Task: estimate the DFT-r2SCAN result for Ni2RuRh2 in P-3m1.
Answer: absorption of a small sphere in water (400 to 700 nm) 7.2 μm²/μm³ and absorption of a small sphere in water (700 to 1350 nm) 1.6 μm²/μm³

Task: estimate the DFT-r2SCAN result for Pt6Zn5Ga in Immm.
Answer: electrons per atom (filled shells, Ga 4p) 2.6 and band centre from the Fermi level (filled shells, Ga 4p) -4.97 eV

Task: estimate the DFT-r2SCAN result for Y2Co5Si4 in Fmmm.
Answer: formation energy -0.6 eV per atom

Task: estimate the DFT-r2SCAN result for Sr2AlRuO6 in Fm-3m.
Answer: mean Bader charge (Sr) 1.63 e, mean Bader charge (Al) 2.60 e, mean Bader charge (Ru) 2.12 e and mean Bader charge (O) -1.33 e

Q: What does DFT-r2SCAN give for La2YScP4 in P2/m?
A: The wavelength (dip in reflectance) is 570 nm and the reflectance (dip in reflectance) is 34 %.

Q: What does r2SCAN+rVV10 give for La6GeAs2Se3 in C2/m?
A: The formation energy is -2.0 eV per atom.

Task: estimate the DFT-r2SCAN result for Ni2RhIr2 in P-3m1.
Answer: mean interband ε2 from 800 to 2500 nm 88

Task: estimate the DFT-r2SCAN result for K2CmF7 in C2/c.
Answer: volume 15 Å³ per atom

Task: estimate the DFT-r2SCAN result for Mn5Ge3 in P63/mcm.
Answer: log moment slope with log volume 0.86 and hydrostatic bulk modulus 105 GPa

Q: What does DFT-r2SCAN give for HfTaNb2 in P4/mmm?
A: The states at Fermi level with spin-orbit coupling is 1.47 per eV per atom and the cohesive energy with spin-orbit coupling is 6.50 eV/atom.

Q: What does DFT-r2SCAN give for LaPt2CuZn in I-4m2?
A: The states at Fermi level with spin-orbit coupling is 0.43 per eV per atom and the cohesive energy with spin-orbit coupling is 4.65 eV/atom.

Task: estimate the r2SCAN+rVV10 result for Sc3IBr7 in Cm.
Answer: theoretical band gap with spin-orbit coupling 0.00 eV

Task: estimate the DFT-r2SCAN result for Ti2Ni2SnSb in R3m.
Answer: unscreened plasma energy of free electrons 2.72 eV, least unscreened plasma energy over polarisations 2.64 eV, lowest plasmon 16.30 eV, sunlight absorbed by an opaque piece 55 %, daylight through a 10 nm film 19 % and width of hyperbolic range 0.00 eV

Task: estimate the DFT-r2SCAN result for Sc2IrGe2 in C2/m.
Answer: mean Bader charge (Sc) 1.59 e, mean Bader charge (Ir) -1.69 e and mean Bader charge (Ge) -0.74 e

Q: What does r2SCAN+rVV10 shifted to the HSE06 gap give for C14H14CuN8O12 in P-1?
A: The refractive index at long wavelengths is 1.80, the electronic permittivity is 3.23, the refractive index at 589 nm is 1.85, the birefringence at long wavelengths is 0.481, the birefringence at 589 nm is 0.551 and the Abbe number is 20.

Q: What does DFT-HSE06 give for Rb2IrAgH6 in P-3m1?
A: The theoretical band gap is 4.0 eV.

Task: estimate the r2SCAN+rVV10 result for LaRhTe in F-43m.
Answer: volume 25 Å³ per atom

Task: estimate the DFT-HSE06 result for FrCeCuS3 in Cmcm.
Answer: theoretical band gap 1.8 eV

Q: What does r2SCAN+rVV10 give for CsKMoSe4 in P21/m?
A: The quadrupole coupling size (K) is 1.74 MHz, the highest NQR line (K) is 0.932 MHz, the field gradient Vzz (Mo) is 1.15 ×10²¹ V/m², the field gradient's asymmetry (Mo) is 0.85, the quadrupole coupling size (Mo) is 0.612 MHz and the highest NQR line (Mo) is 0.166 MHz.

Q: What does r2SCAN+rVV10 give for Cs2Li2NpS4 in C2/m?
A: The theoretical least direct gap is 1.53 eV and the theoretical band gap with spin-orbit coupling is 1.22 eV.

Q: What does r2SCAN+rVV10 give for EuBrCl in Pnma?
A: The bulk over shear modulus is 2.11, the longitudinal sound speed is 3.53 km/s, the transverse sound speed is 1.90 km/s, the mean sound speed is 2.13 km/s, the Debye temperature is 213 K and the minimum lattice thermal conductivity is 0.46 W/(m K).

Q: What does DFT-r2SCAN give for YIn2 in Imma?
A: The states at the Fermi level per eV per atom of its element (Y 4d) is 1.10, the states at the Fermi level per eV per atom of its element (In 5s) is 0.033 and the states at the Fermi level per eV per atom of its element (In 5p) is 0.25.

Task: estimate the r2SCAN+rVV10 result for K2NaInP2 in Ibam.
Answer: distance to the next valence band 0.07 eV

Task: estimate the r2SCAN+rVV10 result for Y4Te3 in I-43d.
Answer: formation energy -1.3 eV per atom